Calculated properties

MACE-MPA-0 (machine-learned potential) run on VRuSi (F-43m) finished: lowest optical phonon frequency at Γ (imaginary shown as negative) = 235.2 1/cm
PET-OMat-S (machine-learned potential) run on Al5PAs2Sb2 (R3m) finished: lowest optical phonon frequency at Γ (imaginary shown as negative) = 41.66 1/cm
MACE-MPA-0 (machine-learned potential) run on BaAlGe (No. 187) finished: lowest optical phonon frequency at Γ (imaginary shown as negative) = 26.76 1/cm
PET-OMat-S (machine-learned potential) run on TaGe2 (I4/mmm), +3% uniaxial strain along [100] finished: lowest optical phonon frequency at Γ (imaginary shown as negative) = 144.5 1/cm
PBEsol run on caesium niobate (CsNbO₃) (No. 38) finished: lowest optical phonon frequency at Γ (imaginary shown as negative) = 101.1 1/cm, average high-frequency dielectric constant = 3.932, long-wavelength index of refraction (isotropic average) = 1.983
PET-MAD-S 1.6 (machine-learned potential) run on GeSi₂ (No. 164), uniaxial strain ∥ [11̄00]: -2.4% finished: lowest optical phonon frequency at Γ (imaginary shown as negative) = 76.63 1/cm
MEAM (force field) run on Mn2Fe3 (Fmmm) finished: lowest optical phonon frequency at Γ (imaginary shown as negative) = 59.21 1/cm
PBEsol run on CsKBrI (No. 99), -2% equibiaxial strain in (100) finished: lowest optical phonon frequency at Γ (imaginary shown as negative) = 20.79 1/cm, average high-frequency dielectric constant = 2.770, long-wavelength index of refraction (isotropic average) = 1.664
PBE run on GaAl2 (I4/mmm) finished: lowest optical phonon frequency at Γ (imaginary shown as negative) = 80.37 1/cm
PET-MAD-S 1.6 (machine-learned potential) run on TaNb₂P₃ (No. 139) finished: lowest optical phonon frequency at Γ (imaginary shown as negative) = -148.4 1/cm
MACE-MPA-0+D3(BJ) (machine-learned potential) run on brucite MgH2O2 (P-3m1), +2.25% shear strain between [0001] and [1-100] finished: lowest optical phonon frequency at Γ (imaginary shown as negative) = 279.7 1/cm
MACE-MPA-0 (machine-learned potential) run on TiMoN₂ (No. 187) finished: lowest optical phonon frequency at Γ (imaginary shown as negative) = -118.2 1/cm
MACE-MPA-0 (machine-learned potential) run on Pb₄SnTe₅ (No. 12) finished: lowest optical phonon frequency at Γ (imaginary shown as negative) = 31.09 1/cm
PBEsol run on MgZnO₂ (No. 123), [110] axis strained by +3%, remaining dimensions unchanged finished: lowest optical phonon frequency at Γ (imaginary shown as negative) = 147.8 1/cm, average high-frequency dielectric constant = 4.359
PBEsol run on TiTa (Cmmm), -2.4% uniaxial strain along [100], other dimensions held finished: lowest optical phonon frequency at Γ (imaginary shown as negative) = 38.12 1/cm
MACE-MPA-0 (machine-learned potential) run on NaMoS₃ (No. 221), at 1.5 gigapascals finished: lowest optical phonon frequency at Γ (imaginary shown as negative) = -156.6 1/cm
PBEsol run on hcp Ir (P63/mmc), at 5 GPa finished: lowest optical phonon frequency at Γ (imaginary shown as negative) = 126.2 1/cm
PBE run on BiGa₂AlN₄ (No. 6) finished: lowest optical phonon frequency at Γ (imaginary shown as negative) = 82.67 1/cm
PET-OMat-S (machine-learned potential) run on Mg₃ZnN (No. 221) finished: lowest optical phonon frequency at Γ (imaginary shown as negative) = 145.1 1/cm
MACE-MPA-0 (machine-learned potential) run on Cu₂GaInO₄ (No. 164) finished: lowest optical phonon frequency at Γ (imaginary shown as negative) = 44.70 1/cm
PBEsol run on hcp magnesium metal (No. 194), uniaxial strain ∥ [112̄0]: +2.25% finished: lowest optical phonon frequency at Γ (imaginary shown as negative) = 122.5 1/cm
GFN1-xTB (tight binding) run on hexagonal diamond Si (P63/mmc), +2.4% uniaxial strain along [0001], other dimensions held finished: lowest optical phonon frequency at Γ (imaginary shown as negative) = 97.17 1/cm
PET-OMAD-S (machine-learned potential) run on InAl2As2Bi (P3m1) finished: lowest optical phonon frequency at Γ (imaginary shown as negative) = 31.98 1/cm
PET-OMat-S (machine-learned potential) run on RuNiAl₂ (No. 123), -3% equibiaxial strain in (001) finished: lowest optical phonon frequency at Γ (imaginary shown as negative) = 174.1 1/cm
r²SCAN run on pyrite-type ruthenium disulphide, at 3 gigapascals finished: lowest optical phonon frequency at Γ (imaginary shown as negative) = 180.0 1/cm
MACE-MPA-0 (machine-learned potential) run on MnSbO₃ (No. 160) finished: lowest optical phonon frequency at Γ (imaginary shown as negative) = 160.1 1/cm
PBE run on SrMg2As2 (P-3m1) finished: lowest optical phonon frequency at Γ (imaginary shown as negative) = 103.5 1/cm, average high-frequency dielectric constant = 8.853, long-wavelength index of refraction (isotropic average) = 2.975
rigid-ion Morse (force field) run on CoSc₂SnO₆ (No. 187) finished: lowest optical phonon frequency at Γ (imaginary shown as negative) = 65.79 1/cm
r²SCAN run on trigonal barium disilicide, applied [112̄0]–[0001] shear of +4.5% finished: lowest optical phonon frequency at Γ (imaginary shown as negative) = 121.2 1/cm
EAM (force field) run on hexagonal close-packed aluminum, -1% equibiaxial strain in (0001) finished: lowest optical phonon frequency at Γ (imaginary shown as negative) = 121.1 1/cm
PET-MAD-S 1.6 (machine-learned potential) run on Hf₃Si₃N₈ (No. 146) finished: lowest optical phonon frequency at Γ (imaginary shown as negative) = 75.72 1/cm
PET-MAD-S 1.6 (machine-learned potential) run on Al₅N₂Sb₂As (No. 5) finished: lowest optical phonon frequency at Γ (imaginary shown as negative) = 100.6 1/cm